Simulation summary

compound  space group  method  color coordinate L*  color coordinate a*  b*  chroma C*
tetragonal As₃Ba₂F₂Sr₄  I4/mmm  r2SCAN+rVV10  58  0.00  -7  7
rhombohedral Mo₄Nb₃  R3̄  r²SCAN  80  1  -1  2
tetragonal Al₄CaZn₃  P4/mmm  r²SCAN  82  -5  -3  6
tetragonal AuMg₃Rh₂  P4/mmm  r²SCAN  84  1  5  5
rhombohedral B₂Ni₇Y₃  R3̄m  r²SCAN  78  1  2  2
orthorhombic LuSi  Cmcm  r²SCAN  71  -1  -4  4
orthorhombic FrKSb₃  Fmmm  r2SCAN+rVV10  60  -4  -1  4
monoclinic AgHf₄Si₄  C2/m  r²SCAN  75  0.00  2  2
tetragonal CaLa₂MgN  P4/mmm  r2SCAN+rVV10  74  -2  -3  3
tetragonal AlZn₆  P4/nbm  r²SCAN  96  0.00  -1  1
tetragonal B₂Fe₅SiTa₂  P4/mbm  r²SCAN  78  -1  -1  1
orthorhombic Ni₅Si₃  Cmmm  r²SCAN  75  0.00  5  5
orthorhombic Ta₅Zn  Cmmm  r²SCAN  81  0.00  6  6
Y3Au5  P-62m  r²SCAN  73  5  -5  7
tetragonal Au₂MgPt  P4/mmm  r²SCAN  84  1  7  7
orthorhombic AlB₂CrFe  Amm2  r²SCAN  74  1  0.00  1